Computed values

| Formula | Symmetry | System | Functional | Remark | Result |
|---|---|---|---|---|---|
| HfPtTe4 | C2/m | - | PBE+D3(BJ) | doubtful: the cell and its end members may not have kept one structure | energy relative to the composition-weighted average of PtTe2 and HfTe2 in their P-3m1 forms 147.0 meV/atom |
| BiSb5Te9 | P1 | neutral antimony vacancy (V(Sb)) (site 5 of 5), 30-atom supercell, referenced to the pure elements | DFT (LDA) | doubtful: it includes the strain energy of another functional's geometry | formation energy E_f 2.03 eV |